rev-vdW-DF2 predicts that (CH3)3CNH2 on the (111) surface of nickel (remark: this method missed its lab check) has an adsorption energy (negative if bound) of -1.24 eV and a formation energy (against CH4(g), NH3(g) and H2(g)) of 1.36 eV.

r²SCAN predicts that an O atom (bonded to 4 In; 2.51 Å from the defect) at an O vacancy holding one H (charge +1; as H on metal; the missing O was bonded to 4 In; nearest metals In at 2.0 Å, In at 2.3 Å, In at 2.4 Å, In at 2.4 Å and In at 3.4 Å) in amorphous phase of In-Ga-Zn-O with 3:1:2 cation stoichiometry (remark: not checked against measurements; a learned potential made the glass; the structure isn't a minimum in HSE06; includes a lasting rearrangement of the glass; without the cell's charged background, about 0.2 eV higher per unit of positive charge; with the core hole its sign may differ) has an initial-state O 1s binding-energy shift (relative to its element's mean in the defect-free film) of 0.74 eV and an initial-state O 1s binding-energy shift (relative to the same atom without the defect) of 0.16 eV.

HSE gives the point defect Co_i in diamond cubic silicon (M_tot = 2 μ_B at q = +1, M_tot = 1 μ_B at q = 0) (remark: the spin is unsure; a lower electronic state was found; such values missed their lab check) a relaxation energy (charge +1, from the geometry of charge 0) of 0.18 eV, a Huang Rhys factor (charge +1, from the geometry of charge 0) of 9.8, an effective phonon energy (charge +1, along the +1/0 configuration coordinate) of 19 meV, a relaxation energy (charge 0, from the geometry of charge +1) of 0.06 eV, a Huang Rhys factor (charge 0, from the geometry of charge +1) of 3.9 and an effective phonon energy (charge 0, along the +1/0 configuration coordinate) of 15 meV.

rev-vdW-DF2 predicts that the reaction cyclo[C(C(C)(CH2))CCHC(CH3)(O)CHCH]* → cyclo[C(C(C)(CH2))CCC(CH3)(O)CHCH]* + H* on Ru(10-11) (remark: not checked against measurements) has a reaction energy (each species adsorbed separately) of -0.12 eV.

r2SCAN+rVV10 predicts that one Ru atom on free-standing monolayer h-BN with a single B vacancy whose 3 rim atoms are replaced by O (remark: not checked against measurements; assumes that the spin changes freely) has a barrier to pass through the sheet from where it lands of 2.34 eV.

optB88-vdW//rev-vdW-DF2 gives CH2OH(ads) on Br-precovered Mo(110) with an Br areal density of 6.2 × 10^14 cm⁻² (supercell area of 1.12 nm²) (remark: the same calculation in rev-vdW-DF2 missed its lab check on clean surfaces) a formation energy (against CH4(g), H2O(g) and H2(g)) of 0.95 eV and a change in adsorption energy from the clean surface (positive if weaker) of 0.47 eV.

r2SCAN+rVV10 predicts that an M-phase (P21/c) ZrO2 (001) film with 6 layers of metal ions and vacuum on both sides (2 O replaced by 2 F apiece on each surface per 27 Å² cell) (remark: not checked against measurements) has a surface stress along the cell's 5.13 Å edge (positive if tensile) of 0.19 N/m, a surface stress perpendicular to the cell's 5.13 Å edge (positive if tensile) of -0.95 N/m and a magnitude of the shear surface stress along the cell's 5.13 Å edge of 1.35 N/m.

B2GP-PLYP-D3(BJ)//ωB97X-D3(BJ) predicts that gaseous CH2FCF2 (name: 1,1,2-trifluoroethyl radical) (remark: not checked against measurements) has a vertical ionization energy of 9.85 eV, a vertical electron affinity of 0.21 eV, an adiabatic electron affinity (the anion is in loosely held pieces) of 2.20 eV and an anion vertical detachment energy (the anion is in loosely held pieces) of 4.43 eV.